Calculated properties

crystal  system  method  shortest bond length from Ru to the ligand's amine N [angstrom]  longest Ru–amine N bond length [angstrom]  length of the shortest bond between Ru and a carboxyl O of the ligand [angstrom]  maximum Ru–O(carboxyl) bond distance [angstrom]  Ru–OH₂ distance [angstrom]
aqueous species Ru(C10H12N2O8)(H2O)²⁻  octahedral, singlet, ligand bound by 2 amine N and 3 carboxyl O; ligand, in any protonation state: ethylenediaminetetraacetate  B3LYP-D4/C-PCM with no outer waters  2.072  2.156  2.099  2.142  2.195